compound & space group & functional & remark & result \\
\hline
PtO2 on WSeTe & - & HSE06 with r²SCAN's spin-orbit shift & unreliable, as it has next to no gap & calculated bandgap of WSeTe 1.49 eV; calculated bandgap of PtO$_{2}$ 3.43 eV \\
RbLaS2(0001) (R-3m)/CuPN2(100) (I-42d), lattice match 3 & - & r²SCAN+rVV10 & - & work of separation 0.505 J/m²; minimum interfacial distance 2.96 angstrom; interface dipole (ID) -2.81 eV \\
HfB$_{2}$/Si(100) interface & - & r²SCAN & - & γ$_{int}$ 2.40 J/m² \\
perovskite LaLuO$_{3}$(111) with a rhombohedral RbHoO$_{2}$(10$\bar{1}$4) overlayer & - & r²SCAN+rVV10 & - & work of separation 1.31 J/m²; minimum interfacial distance 2.20 angstrom; interface dipole (ID) -0.641 eV \\
tetragonal MnO$_{2}$(100) on cubic Cs$_{2}$SnCl$_{6}$(110) & - & r²SCAN+rVV10 with HSE06 band edges & - & valence-band edge of MnO$_{2}$ above that of Cs$_{2}$SnCl$_{6}$ -0.0867 eV; conduction-band edge of MnO$_{2}$ above that of Cs$_{2}$SnCl$_{6}$ -2.23 eV \\
orthorhombic Sr$_{2}$Sn(100) covered by fcc Ag(111) & - & r²SCAN+rVV10 with HSE06 band edges & this method failed a lab check: a barrier's change between two metals on one substrate & φ$_{Bn}$ 0.207 eV; φ$_{Bp}$ 0.321 eV \\
c-BN(100) on tetragonal BaCu$_{2}$O$_{2}$(001) & - & r²SCAN+rVV10 with HSE06 band edges & - & valence-band edge of BN above that of BaCu$_{2}$O$_{2}$ -0.425 eV; conduction-band edge of BN above that of BaCu$_{2}$O$_{2}$ 2.78 eV \\
B2 HoRh(110) with a hexagonal Zr$_{5}$Al$_{3}$C(10$\bar{1}$0) overlayer, coincidence cell 2 & - & r²SCAN+rVV10 & - & work of separation 3.35 J/m²; minimum interfacial distance 2.48 angstrom; contact potential 0.891 eV \\
amorphous SiO$_{2}$/HfO$_{2}$ gate stack with 75% Ba–25% Y oxide dipole layer & - & r²SCAN & a learned potential made the glass & Δt (thickness added to the stack) 2.96 angstrom; E$_{form}$ per cation w.r.t. crystalline oxide -1.12 eV \\
Pd6Au5As & Cmmm & r²SCAN & - & atomic volume 16.4 Å³ per atom \\
rhombohedral Th$_{3}$N$_{4}$(0001) with a fcc Ag(111) overlayer & - & r²SCAN+rVV10 & - & minimum interfacial distance 2.49 angstrom; interface dipole (ID) 1.12 eV \\
I-42m Cu2CdSnS4(001) on C2/c Ba2ZnO3(001) & - & r²SCAN+rVV10 with HSE06 band edges & - & valence-band edge of Cu$_{2}$CdSnS$_{4}$ above that of Ba$_{2}$ZnO$_{3}$ 0.666 eV; conduction-band edge of Cu$_{2}$CdSnS$_{4}$ above that of Ba$_{2}$ZnO$_{3}$ -2.73 eV \\